First-principles data

## bare Rh(111), C atom (bonded to 3 H, and to 3 Rh of the surface) of intact adsorbed CH3, coverage 1.01 per nm²
PBEsol ΔSCF on r²SCAN+rVV10 geometries results
BE(C 1s) relative to the Fermi edge with single-line experimental calibration: 284.14 eV

## HfO₂(001) (monoclinic, hydroxylated, bridging OH at 7.6 nm⁻²), C atom (bonded to 3 H and C; 2.5 Å above the adsorbate-free surface's top heavy atom) of intact adsorbed acetylacetone (enol), adsorbed at an areal density of 0.95/nm²
PBEsol ΔSCF on r²SCAN+rVV10 geometries results
remark: its lab check passed, but had no case like this; at best metastable, as a reacted form is lower
BE(C 1s) relative to E_vac of the surface prior to adsorption (single-line experimental calibration): 290.04 eV

## pristine (010) facet of β-phase Ga₂O₃, C atom (in C2H5; bonded to 2 H and C, and to Ga of the surface) of reacted AlEt3 (split into C4H10Al (on Ga and O) and C2H5 (on Ga)), adsorbed at an areal density of 0.73/nm²
r²SCAN ΔSCF on r²SCAN+rVV10 geometries results
remark: its lab check passed, but had no case like this; the surface is metastable, as it has a lower form; other products may be lower
BE(C 1s) relative to E_vac of the surface prior to adsorption (single-line experimental calibration): 289.40 eV

## hydroxylated anatase TiO₂(001) at a terminal OH coverage of 4.7 nm⁻², C atom (bonded to 2 H, N and C; one of 2 alike) of intact adsorbed trimethyl(pyrrolidino)silane, adsorbed at an areal density of 0.78/nm²
HSE06 ΔSCF on r²SCAN+rVV10 geometries results
remark: its lab check passed, but had no case like this; the real surface's full reconstruction is left out; at best metastable, as a reacted form is lower
BE(C 1s) relative to E_vac of the surface prior to adsorption (single-line experimental calibration): 290.55 eV

## α-cristobalite SiO₂(101) slab with single (Q3) silanols at a coverage of 4.9 nm⁻², C atom (in C12H21O5Ti; bonded to 3 H and O; one of 2 alike) of the adsorbed product of the step O-Ti(C5Me5)(OMe)2* + O3 → O-Ti(OMe)2(C5Me5O3)* (earlier: Ti(C5Me5)(OMe)3 binds at O-H and loses OMe as MeOH), adsorbed at an areal density of 0.61/nm²
PBEsol ΔSCF on r²SCAN+rVV10 geometries results
remark: its lab check passed, but had no case like this; the product may have lower forms
BE(C 1s) relative to E_vac of the surface prior to adsorption (single-line experimental calibration): 291.75 eV

## F-terminated Si(100)-(2×1) (one F per dimer atom), C atom (in C6H16NSi; bonded to H, N and 2 C; one of 2 alike) of reacted SiH3(NiPr2) (split into C6H16FNSi (with F from the slab, with no bond to the surface) and H (on Si)), adsorbed at an areal density of 0.85/nm²
PBEsol ΔSCF on r²SCAN+rVV10 geometries results
remark: its lab check passed, but had no case like this; other products may be lower
BE(C 1s) relative to E_vac of the surface prior to adsorption (single-line experimental calibration): 291.33 eV

## clean Cu(100) surface, C atom (in CH3In; bonded to 3 H and In) of reacted InMe3 (split into CH3In (on Cu) and 2 × CH3 (on Cu)), adsorbed at an areal density of 0.99/nm²
PBEsol ΔSCF on r²SCAN+rVV10 geometries results
remark: its lab check passed, but had no case like this; other products may be lower; a charge-transfer final state, so the main line may lie higher
BE(C 1s) relative to the Fermi edge with single-line experimental calibration: 283.95 eV

## bare GaN(10-10), C atom (in C5HF6O2; bonded to 3 F and C; C-F 1.31 to 1.47 Å, C-C 1.50 Å) of reacted hexafluoroacetylacetone (enol) (split into C5HF6O2 (on Ga and N) and H (on N)), coverage 1.01 per nm²
HSE06 ΔSCF on r²SCAN+rVV10 geometries results
remark: its lab check passed, but had no case like this; other products may be lower; less sure, as electrons probably drifted into a level that the hole pulls down
BE(C 1s) relative to E_vac of the surface prior to adsorption (single-line experimental calibration): 297.69 eV

## clean Ta(110) surface, C atom (in C10H8Mg; bonded to 2 C and Mg, and to 3 Ta of the surface; one of 2 alike) of reacted MgCp2 (split into C10H8Mg (on Ta) and 2 × H (on Ta)), adsorbed at an areal density of 0.81/nm²
r²SCAN ΔSCF on r²SCAN+rVV10 geometries results
remark: its lab check passed, but had no case like this; other products may be lower
BE(C 1s) relative to the Fermi edge with single-line experimental calibration: 283.64 eV

## hydroxylated α-Al₂O₃(11̄02) surface with 4.1 terminal and 4.1 bridging OH groups per nm², C atom (in C2H6Al; bonded to 3 H and Al) of reacted AlMe3 (split into C2H6Al (on Al and O) and CH3 (on Al)), adsorbed at an areal density of 0.82/nm²
r²SCAN ΔSCF on r²SCAN+rVV10 geometries results
remark: its lab check passed, but had no case like this; other products may be lower
BE(C 1s) relative to E_vac of the surface prior to adsorption (single-line experimental calibration): 288.46 eV

## Ru(0001) with one hcp-bound O atom per four top-layer Ru atoms (2×2 periodicity), C atom (in CH3; bonded to 3 H, and to Ru of the surface) of reacted Hf(MeCp)2Me(OMe) (split into C13H17HfO (on O) and CH3 (on Ru)), adsorbed at an areal density of 0.57/nm²
PBEsol ΔSCF on r²SCAN+rVV10 geometries results
remark: its lab check passed, but had no case like this; other products may be lower
BE(C 1s) relative to the Fermi edge with single-line experimental calibration: 282.69 eV

## bare (1̄11) surface of monoclinic ZrO₂, C atom (bonded to 3 H and C; 2.1 Å above the adsorbate-free surface's top heavy atom; one of 2 alike) of intact adsorbed GaEt3, adsorbed at an areal density of 0.75/nm²
HSE06 ΔSCF on r²SCAN+rVV10 geometries results
remark: its lab check passed, but had no case like this
BE(C 1s) relative to E_vac of the surface prior to adsorption (single-line experimental calibration): 289.18 eV

## (2×2)-O_fcc/Pt(111) at θ_O = 0.25, C atom (in C3H9Si; bonded to 3 H and Si; one of 3 alike) of reacted SiMe3Cl (split into C3H9Si (on O) and Cl (on Pt)), adsorbed at an areal density of 0.94/nm²
RPBE ΔSCF on r²SCAN+rVV10 geometries results
remark: its lab check passed, but had no case like this; other products may be lower
BE(C 1s) relative to the Fermi edge with single-line experimental calibration: 283.34 eV

## AlN(10-10), with one NH2 on each top Al and one H on each top N, C atom (bonded to 3 H and Ga; C-Ga 2.00 Å; one of 2 alike) of intact adsorbed GaMe3, coverage 1.08 per nm²
PBEsol ΔSCF on r²SCAN+rVV10 geometries results
remark: its lab check passed, but had no case like this
BE(C 1s) relative to E_vac of the surface prior to adsorption (single-line experimental calibration): 287.51 eV

## hydroxylated (0001) slab of hexagonal La₂O₃ (OH coverage: 10.0 nm⁻²), C atom (in C4H10AlO; bonded to 3 H and Al) of the adsorbed product of the step O-H* + AlMe2(OiPr) → O-AlMe(OiPr)* + CH4, adsorbed at an areal density of 0.83/nm²
HSE06 ΔSCF on r²SCAN+rVV10 geometries results
remark: its lab check passed, but had no case like this; one of several forms of this termination; the surface is metastable, as it has a lower form; the product may have lower forms; a little less sure, as it converged slowly
BE(C 1s) relative to E_vac of the surface prior to adsorption (single-line experimental calibration): 287.70 eV

## bare wurtzite ZnO(101̄0) surface, C atom (in CH3Al; bonded to 3 H and Al) of the adsorbed product of the step AlMe2* → AlMe* + Me* (earlier: AlMe3 monomer dissociates at its bond to Me), adsorbed at an areal density of 0.75/nm²
HSE06 ΔSCF on r²SCAN+rVV10 geometries results
remark: its lab check passed, but had no case like this; the product may have lower forms
BE(C 1s) relative to E_vac of the surface prior to adsorption (single-line experimental calibration): 288.86 eV

## clean InAs(110), C atom (in C2H5; bonded to 3 H and C) of the adsorbed product of the step ZnEt2 → ZnEt* + Et*, adsorbed at an areal density of 0.64/nm²
r²SCAN ΔSCF on r²SCAN+rVV10 geometries results
remark: its lab check passed, but had no case like this; the product may have lower forms
BE(C 1s) relative to E_vac of the surface prior to adsorption (single-line experimental calibration): 289.07 eV

## NH₂/NH-terminated a-Si₃N₄ (4.3 NH₂ nm⁻², 4.3 NH nm⁻²), C atom (in a molecule with no bond to the surface; bonded to 3 H and N; one of 4 alike) of intact adsorbed SiMe2(NMe2)2, adsorbed at an areal density of 0.86/nm²
PBEsol ΔSCF on r²SCAN+rVV10 geometries results
remark: its lab check passed, but had no case like this; one small patch, and a learned potential made the glass; the surface is metastable, as it has a lower form
BE(C 1s) relative to E_vac of the surface prior to adsorption (single-line experimental calibration): 289.97 eV

## clean W(110) surface, C atom (bonded to H and 2 C, and to W of the surface; C-C 1.50 to 1.52 Å, C-surface W 2.24 Å; one of 2 alike) of intact adsorbed RuCp2, adsorbed at an areal density of 0.88/nm²
PBEsol ΔSCF on r²SCAN+rVV10 geometries results
remark: its lab check passed, but had no case like this; partly dissociated, with a bond stretched by over 18%
BE(C 1s) relative to the Fermi edge with single-line experimental calibration: 283.91 eV

## clean TiN(100), C atom (in C4H10O3P; bonded to 3 H and C) of reacted BuPO3H2 (split into C4H10O3P (on Ti) and H (on Ti)), adsorbed at an areal density of 0.56/nm²
r²SCAN ΔSCF on r²SCAN+rVV10 geometries results
remark: its lab check passed, but had no case like this; other products may be lower; the hole is probably overscreened in this small cell; a charge-transfer final state, so the main line may lie higher
BE(C 1s) relative to the Fermi edge with single-line experimental calibration: 286.37 eV

## bare Si0.5Ge0.5(100), with buckled dimers (p(2×2)), C atom (bonded to 2 H, C and Zn; one of 2 alike) of intact adsorbed ZnEt2, coverage 0.82 per nm²
PBEsol ΔSCF on r²SCAN+rVV10 geometries results
remark: its lab check passed, but had no case like this; one random arrangement of the alloy; at best metastable, as a reacted form is lower
BE(C 1s) relative to E_vac of the surface prior to adsorption (single-line experimental calibration): 287.95 eV